At the r2SCAN level, diffusion of the pair of substitutional Cu and a vacancy on Ni sites along the Σ5 (310)[001] symmetric tilt grain boundary in CsCl-type NiAl (remark: not checked against measurements) shows an E_seg relative to the same defect in bulk NiAl (negative = bound) of -0.42 eV. According to harmonic transition-state theory on RPBE//rev-vdW-DF2, the reaction Si3H8* → SiH3SiH2* + SiH3* on Si-terminated CoSi2(111) whose surface already holds 6.3 CH2CHCH2 per nm² (slab area 1.12 × 10⁻¹⁴ cm² per cell) (remark: the surface itself rearranges; the search may have missed a lower arrangement of the layer; no saddle, and the path may rise further; the reactant is unbound in this method, so this means little) has a log10(k1/s⁻¹), forward step, T = 200 °C of -15.8, a log10(k1/s⁻¹), forward step, T = 300 °C of -11.3 and a log10(k1/s⁻¹), forward step, T = 400 °C of -8.1.